{"compound": "pristine Ru(0001) against a methylated amorphous SiO2 model of SiOCH bearing 2.8 Si-CH3 and 1.4 OH groups per nm²", "system": "initial uptake of (2,4-dimethylpentadienyl)(ethylcyclopentadienyl)ruthenium after the inhibitor trimethoxy(propyl)silane (100 Pa; a full layer wherever it stays), at 10 Pa precursor", "method": "transition-state theory on optB88-vdW//r2SCAN+rVV10 (no better than guessing on published processes)", "remark": "r2SCAN+rVV10 missed its lab check on sticking probabilities; first steps on ideal surfaces, not a film's selectivity; one patch of a glass that a learned potential made; the limits are for a further step that takes 1 s or no time; the slab may have a lower form; this approach missed its lab check on selectivity; uptake on Ru(0001) may be too high; uptake on SiOCH may be too low", "lower limit of log_10[R_uptake(Ru(0001))/R_uptake(SiOCH)] at 150 °C": -8.9, "maximum log10 ratio of uptake rates, Ru(0001) over SiOCH, at 150 °C (upper bound)": -7.4}